Al$_{6}$NAsSb$_{4}$ (C2), neutral Sb monovacancy (VSb) (site 1 of 4), 36-atom simulation cell | PBEsol | density of states within about 0.4 eV of the Fermi level 0.227 states/eV per atom
Ta3Nb2VC6 (C2/m), neutral C vacancy (site 2 of 2), 36-atom cell, from the pure elements | rev-vdW-DF2 (remark: doubtful: it includes the strain energy of another functional's geometry) | formation energy 0.60 eV
Fe$_{6}$CoSi (P4/mmm), neutral Si monovacancy (VSi), 32-atom simulation cell | r2SCAN | density of states within about 0.4 eV of the Fermi level 0.493 states/eV per atom | spin polarisation near the Fermi level -29.98 % | net spin moment of the cell 69.3 μB | largest spin moment on one atom 2.929 μB
ordered Ta$_{1.6}$Nb$_{0.4}$C (P$\bar{1}$), neutral Ta monovacancy (VTa) (site 2 of 4), 30-atom simulation cell | HSE06 | density of states within about 0.4 eV of the Fermi level 0.284 states/eV per atom
Mn$_{2}$Cr$_{3}$AlS$_{8}$ (R$\bar{3}$m) | vdW-DF-cx | largest spin moment on one atom 4.217 μB
Ta$_{2}$NbAl$_{2}$, film with its surfaces parallel to the (100) planes, thickness t ≈ 14 Å (ordered-cell indices), In substitution at the outermost Al sites | r2SCAN | density of states within about 0.2 eV of the Fermi level 0.525 states/eV per atom
β-Ta$_{2}$N, Co atom occupying a Ta lattice site (CoTa), 1 in every 18 substituted | r²SCAN+rVV10 (remark: doubtful: it includes the strain energy of another functional's geometry) | substitution energy 2.43 eV
ScHfAg$_{4}$ (P4/mmm), (101) surface, 13.0 Å thick film | MS1 | work function 4.32 eV
K2NbRuO6 (Fm-3m), N substituting for O, 1 in 24 | HSE06 (remark: doubtful: the cells may differ in a second way, such as a distortion that only some of them made, so their differences needn't come from the stated change) | density of states within about 0.4 eV of the Fermi level 0.158 states/eV per atom
Sn$_{2}$Te$_{5}$ (C2/m), (010) surface, 6.4 Å thick film | PBEsol | surface energy 0.33 J/m2
Cs$_{4}$MgP$_{2}$ (R$\bar{3}$m) | PBEsol | hole mass (harmonic mean over directions) 1.436 m_e
Cd$_{3}$ZnS$_{3}$Te (R3m), (11$\bar{2}$0) surface, 12.4 Å thick film | r2SCAN | electron affinity 4.52 eV
Ir$_{4}$Co (I4/m), (110) surface, 4.2 Å thick film | HSE12s | theoretical band gap 0.00 eV
InHBr (C2/m), (010) surface, 13.1 Å thick film | LDA (remark: doubtful: it includes the strain energy of another functional's geometry) | surface energy 0.17 J/m2
YRu$_{4}$As$_{6}$P$_{6}$ (R$\bar{3}$) | PBEsol | volume 16.5 Å³/atom
Pd2Se3, sheet | PBEsol | theoretical widest gap near the Fermi level 0.328 eV | theoretical gap between filled and empty levels 0.328 eV
hexagonal close-packed Al, Hg on a lattice site (HgAl), 1 in every 48 substituted | PBEsol | substitution energy 0.52 eV
CoPt$_{4}$Cu$_{5}$ (P$\bar{1}$), (100) surface, 8.5 Å thick film | HSE06 (remark: doubtful: it includes the strain energy of another functional's geometry) | surface energy 1.78 J/m2
ZnGa$_{2}$SSe$_{3}$ (P1), neutral Ga self-interstitial (Ga$_{\mathrm{i}}$), 35-atom simulation cell | r2SCAN | largest shift of a host atom 2.352 Å
MgAgBi (F$\bar{4}$3m) | PBEsol | formation energy -0.15 eV/atom
CsH$_{2}$I (Pmmn), (100) surface, 10.8 Å thick film | r2SCAN | surface energy 0.13 J/m2
Co$_{3}$NiAs$_{3}$S$_{5}$ (R3), Cu atom occupying a Co lattice site (CuCo), 1 in every 6 substituted | HSE06 | density of states within about 0.4 eV of the Fermi level 0.293 states/eV per atom
HfTiBi (Pnma), (100) surface, 10.9 Å thick film | rev-vdW-DF2 (remark: doubtful: it includes the strain energy of another functional's geometry) | surface energy 1.81 J/m2
Pd$_{3}$AuSb$_{8}$ (R$\bar{3}$), (0001) surface, 11.3 Å thick film | LDA | density of states within about 0.2 eV of the Fermi level 0.479 states/eV per atom